Computed values

Task: estimate the BEEF-vdW on rescaled rev-vdW-DF2 geometries result for the Ga_Ti defect 5.1 Å beneath the Si/Ti-terminated (210) surface of TiSi (in the b < c < a setting) (remark: the same calculation in rev-vdW-DF2 missed its lab check on pure metals).
Answer: substitution energy (Ga taken from gaseous GaH3 minus 3/2 H2, Ti returned to solid Ti) 2.22 eV